DFT results

Compound, System, Theory, Shortest bond length Hf-O [Å], Longest bond length Hf-O [Å], Bond length Hf-I (to the adsorbate) [Å]
bare monoclinic HfO2(-111), "surface Hf atom (bonded to 6 O, and to I of the adsorbate; 1.4 Å below the adsorbate-free surface's top heavy atom; one of 4 alike) beside intact adsorbed HfI4, coverage 0.76 per nm²", r2SCAN+rVV10, 2.09, 2.17, 3.03